DFT results

## amorphous InGaZnO$_4$ with a low mass density of 4.75 g cm⁻³, O atom (bonded to 2 In and 1 Ga; 2.89 Å from the defect) at an O vacancy (charge +2; the missing O was bonded to 2 In and 1 Zn; nearest metals In at 2.5 Å, Zn at 2.6 Å, In at 2.7 Å, Ga at 3.3 Å and Ga at 3.6 Å)
r²SCAN results
remark: such values missed their lab check; a learned potential made the glass; the structure isn't a minimum in HSE06; includes a lasting rearrangement of the glass
nuclear quadrupole coupling constant C_Q of ¹⁷O: 6.96 MHz
EFG asymmetry parameter η: 0.60

## monoclinic ZrO2 (space group P21/c), Nb on Zr's site
r2SCAN with HSE06 band edges results
remark: this method missed its lab check on levels
zero-phonon line energy E$_{ZPL}$ for capture of a hole by the defect with charge 0: 3.92 eV
Franck-Condon shift d$_{FC}$ for capture of a hole by a center of charge 0: 0.81 eV
mean phonon energy ħω for hole capture at q = 0: 79 meV
lower limit of the Huang-Rhys parameter for hole capture at q = 0: 10.2
classical barrier for nonradiative hole capture in charge state 0: 3.01 eV
emission FWHM at room temperature for hole capture in charge state 0: 0.62 eV

## MoO$_2$Cl$_2$* dissociation to MoO$_2$Cl* + Cl* on Zn/Mo(110) with 14.3 Zn atoms/nm², 1.12 nm² cell
rev-vdW-DF2 results
remark: this method missed its lab check on clean surfaces' barriers
reaction barrier measured from the adsorbed reactant: 0.18 eV
transition-state energy relative to the gas-phase reactant: -1.09 eV
change in apparent activation energy relative to the clean surface, both measured from the gas phase: 3.40 eV

## silanol-terminated SiO$_2$ (α-cristobalite, (101) face) with 4.9 single ≡Si–OH sites per nm², Cl atom (in Cl3HMoO; bonded to Mo; one of 3 alike) of the adsorbed product of the step O-MoCl4* + H2O → O-MoCl3(OH)* + HCl (earlier: MoCl5 binds at O-H and loses Cl as HCl), coverage 0.61 per nm²
r2SCAN on r2SCAN+rVV10 geometries results
remark: the product may have lower forms
atoms-in-molecules (AIM) charge on Cl in the ground state: -0.43 e
final-state partial charge on Cl from Bader analysis, including the charge of the core hole: 0.12 e
adsorbate's uptake of Bader electrons in response to core ionisation (overstates the charge transfer): 0.18
range of initial-state Cl 2p3/2 core-level shifts among like atoms (max − min): 0.32 eV

## Ru(0001) (clean surface), F atom (bonded to C, and to Ru of the surface) of intact adsorbed CF2, coverage 0.99 per nm²
PBEsol ΔSCF on r2SCAN+rVV10 geometries results
remark: not checked against measurements
ΔE$_B$(F 1s) relative to C-bonded F in CF$_2$ gas with the surface's pre-adsorption work function added: -5.21 eV

## substitutional Ta on the Mo site in freestanding 2H-MoSe$_2$ monolayer
HSE06 results
ground-state charge for electron chemical potential at midgap: -1 e
largest stable q (signed): 0.00 e
q$_{min}$ (stable charge states): -1 e

## interstitial Ru in amorphous GeSe$_2$, charge -1, Fermi level at mid-gap, mean over cells' lowest sites
r²SCAN results
remark: not checked against measurements; a learned potential made the glass; the guest binds to a flaw of the glass in some cells; an electronic state is unsure
E$_{sol}$ (ref. bulk Ru): 0.00 eV
solution energy relative to a free Ru atom: -6.28 eV

## AlCl₂I on the Al-terminated (001) surface of θ-phase CuAl₂
detailed balance with unit sticking on r2SCAN+rVV10//rev-vdW-DF2 results
remark: the same calculation in rev-vdW-DF2 missed its lab check on binding energies
log10 of the desorption rate constant in s⁻¹ at 200 °C: -3.2
log10 of the desorption rate constant in s⁻¹ at 300 °C: 0.3
log10 of the desorption rate constant in s⁻¹ at 400 °C: 2.7

## otherwise bare Ge(001)-(2×1), reaction Cl* + H* → HCl(g) (recombinative desorption) at the two atoms of one dimer (Ge-Cl and Si-H), 2.56 nm² cell
transition-state theory on rev-vdW-DF2//r2SCAN+rVV10 results
remark: r2SCAN+rVV10 missed its lab check on barriers; the products lie above the transition state; the saddle may be that of another motion
log10 k (k in s⁻¹) at 300 °C: -1.8
log10 k (k in s⁻¹) at 400 °C: 0.7
log10 k (k in s⁻¹) at 500 °C: 2.5

## ZnSe (space group #216), four-layer hexagonal inclusion on (111), both faces together
PBEsol on r2SCAN geometries results
−eΔφ across the fault, going toward the cation face (φ = electrostatic potential): 0.016 eV

## polar Pca2₁ phase of ZrO$_2$ with 6.25 cat.% Ge, (001) film at -3% biaxial strain, one quasi-random Zr30Ge2O64 cell, uniform polarization reversal with the polar and spacer layers swapping roles
HSE06 on r2SCAN+rVV10 geometries results
theoretical energy band gap (at the transition state): 5.50 eV

## Al$_3$Sc (space group #221), Pd substituting for Sc at the (111) coherent twin boundary, a mirror twin
r2SCAN (VASP) results
net atomic charge of Pd from Bader analysis, site nearest the fault plane: -2.3 e
distance from Pd on the site closest to the fault plane to its nearest Al neighbor: 2.434 angstrom
off-center displacement of Pd at the site closest to the fault plane: 0.71 angstrom
Bader charge of Pd far from the fault: -2.2 e
d$_{min}$(Pd–Al) far from the fault: 2.530 angstrom
off-center displacement of Pd far from the fault: 0.60 angstrom

## m-phase HfO$_2$(001) on an amorphous SiO$_2$ layer, added Hf atom (bonded to 6 O at 1.92 to 2.23 Å; 1.1 Å into the amorphous SiO2 from the interface) at interstitial Hf (charge -2; 1.1 Å into the amorphous SiO2 from the interface) in a stack
HSE06 results
remark: one small model of the interface; includes a wider rearrangement of the stack; atoms move off their sites
IAO partial charge on Hf in the ground state: 1.56 e

## the gas-phase ion-pair formation e⁻ + CClI → CI⁺ + Cl⁻ + e⁻
B2GP-PLYP-D3(BJ)//ωB97X-D3(BJ) results
remark: not checked against measurements
reaction threshold energy from thermochemistry at 0 K: 8.28 eV

## gas-phase ion-pair formation e⁻ + As(OMe) → As⁻ + OCH3⁺ (rearranged) + e⁻
ωB97M-V//ωB97X-D3(BJ) results
remark: not checked against measurements
reaction threshold energy from thermochemistry at 0 K: 9.06 eV

## diamond-cubic Ge (space group #227), substitutional N (NGe), at the measured lattice, charge 0, spin 1/2, about C3v symmetry, nucleus: Ge with 1 N at 2.10 Å and 3 Ge at 2.50 Å, 3.44 Å from the atom with the most spin
HSE06 results
remark: probably depends on the cell's size; sensitive to the k-mesh
site spin magnetisation (Voronoi-cell integration): 0.059 electrons
l = 0 projected spin population in the atom's PAW sphere: 0.002 electrons
N$_p$↑ − N$_p$↓ in the atom's PAW sphere: 0.025 electrons
atomic d spin population ρ$_d$ (PAW sphere): 0.001 electrons

## monoclinic HfO$_2$ (space group #14), C interstitial (C$_{\mathrm{i}}$), net spin 1 μB at charge +3 and 0 μB at charge +2, in a metastable form at charge +2
HSE06 + one-dimensional multiphonon theory results
remark: one charge is never the lowest (negative U); other routes probably dominate; such values missed their lab check badly, and real capture can be far faster
direct MPE electron capture cross section at room temperature (initial charge +3): 1.9e-17 cm²
direct MPE electron capture cross section at 150 K (initial charge +3): 4.8e-18 cm²
direct MPE electron capture cross section at 450 K (initial charge +3): 8.2e-17 cm²
nonradiative electron capture coefficient at room temperature, direct multiphonon emission, for a center initially in charge state +3: 1.7e-10 cm³/s
local Arrhenius activation energy of the electron-capture cross-section σ$_n$ at about 300 K, trap charge +3 before capture: 0.08 eV

## gas-phase ion-pair formation e⁻ + BEtCl → BCl⁻ + C2H5⁺ + e⁻
CCSD(T)//ωB97X-D3(BJ) results
remark: not checked against measurements
reaction threshold energy from thermochemistry at 0 K: 10.69 eV

## gaseous AlH(AsH3), name: (arsine)hydridoaluminium
ωB97X-D3(BJ) results
remark: the neutral has a lower form
ZPE: 0.786 eV
lowest harmonic vibrational frequency: 31 cm⁻¹
max. harmonic vib. freq.: 2313 cm⁻¹

## aqueous [Ru(H2PO4)(H2O)5]⁺, octahedral, singlet, ligand bound by 1 phosphoryl O, protonated at phosphoryl O ×2; ligand, in any protonation state: phosphate
ωB97M-V/SMD//B3LYP-D4 with no outer waters results
Wiberg bond order from Ru to the ligand's phosphoryl O: 0.32
minimum Ru–water Wiberg bond order: 0.28
largest Ru–O(water) Wiberg bond index: 0.30

## bare RuAl(110), Br atom (in Br3Ti; bonded to Ti, and to Ru of the surface; one of 3 alike) of reacted TiBr4 (split into Br3Ti (on Al and Ru) and Br (on Ru)), coverage 1.00 per nm²
PBEsol ΔSCF on r2SCAN+rVV10 geometries results
remark: its lab check passed, but had no case like this; other products may be lower
Br 3d5/2 XPS peak position on a Fermi-referenced binding-energy scale calibrated with one measured line: 69.19 eV

## the aqueous oxidation of the Si-Si bond of SiH2(OH)-Si(SiH3)(GeH3)2 (a cluster model of SiGe) by HO2⁻, 3 further explicit waters, etchant at 1 mol/L, multistep oxidation
LC-ωPBE-D3(BJ)/SMD//B3LYP-D4 results
remark: this method missed its lab check
G$_{rel}$ of the reactant complex (RC) at 25 °C, with the infinitely separated reactants set to zero: -3.4 kJ mol⁻¹
relative Gibbs energy of TS1 (Si-O formation, 25 °C, separated reactants taken as zero): 28.4 kJ mol⁻¹
ΔG(INT) vs. separated reactants (adduct, 25 °C): 1.8 kJ mol⁻¹
Gibbs free energy of TS2 (Si–O formation, Si–Si and O–O cleavage, H transfer) relative to the separated reactants at 25 °C: 51.3 kJ mol⁻¹
ΔG of the product complex vs. separated reactants (25 °C): -501.7 kJ mol⁻¹

## amorphous In-Zn oxide (In:Zn = 1:5), O atom (bonded to 1 In and 3 Zn; 2.88 Å from the defect) at interstitial H (charge -1; as H on metal; nearest metals Zn at 1.7 Å, Zn at 1.9 Å, Zn at 2.3 Å, Zn at 2.6 Å and Zn at 3.1 Å)
r²SCAN results
remark: not checked against measurements; a learned potential made the glass; usually not the lowest form at this charge; without the cell's charged background, about 0.2 eV higher per unit of positive charge; with the core hole its sign may differ
initial-state oxygen 1s core-electron binding energy minus its mean value in the film without defects: -0.02 eV
initial-state O 1s core-level shift (CLS) from the same atom's binding energy in the pristine structure: -0.08 eV

## tetragonal rutile SnO$_2$, O-site Br (BrO)
DD-RSH-CAM + a hydrogenic model with r2SCAN's band mass results
remark: the host's gap may be too wide; this method missed its lab check
(+1/0) charge transition level above the VBM: 4.12 eV
donor ionization energy (+1/0): 0.03 eV